Calculated properties

- Al8Pd4Sr (space group C2/m), platinum on the palladium site, substituted fraction x = 1/8: optB88-vdW DOS near E_F (about ±0.4 eV) 0.286 states/eV per atom
- Al3Au2IrHf3 (space group P-62m), (10-10) face, film thickness 5.8 Å: r2SCAN meta-GGA surface formation energy 2.08 J/m^2